Computed values

Task: estimate the DFT (r2SCAN) result for Ag at the Σ5 twist boundary on the (001) plane of bcc Mo (on Mo sites, solute coverage 2.01 atoms/nm²).
Answer: shortest Ag-Mo distance 2.58 Å, Bader charge of the Ag solute -0.66 e and expansion normal to the boundary, relative to the clean one 0.04 Å